First-principles data

At the r2SCAN level, the (221) surface of Os2TaAl (Fm-3m) shows a surface energy per unit area of 3.53 J/m^2.